DFT results

According to r²SCAN+rVV10, the reaction C4H7O2* + H2 → nPrCOOH + H* at a full inhibitor layer of butanoic acid (bound by nPrCOOH + OH* → C4H7O2* + H2O; 0.7 per nm²) on methylated a-SiO2 representing SiOCH, with surface densities of 2.8 nm⁻² for Si-CH3 and 1.4 nm⁻² for OH (supercell area of 1.45 nm²) (remark: one patch of a glass that a learned potential made; the slab may have a lower form) has a Bader charge of the reacting Si atom at the transition state of 3.31 e.

According to r²SCAN+rVV10, the reaction Hf(NMe2)4 → C8H23HfN4* + H* (by C-H scission; Hf(NMe2)4 = tetrakis(dimethylamido)hafnium) at a full inhibitor layer of butanethiol (bound by BuSH → C4H9S* + H*; 3.6 per nm²), less one molecule per cell, on bare CoSi2(111) slab with a Si-Co-Si top trilayer (supercell area of 1.10 nm²) has a Bader charge of the reacting Si atom at the transition state of 0.99 e, a Bader charge of the reacting C atom at the transition state of -0.05 e and a Bader charge of the reacting H atom at the transition state of -0.06 e.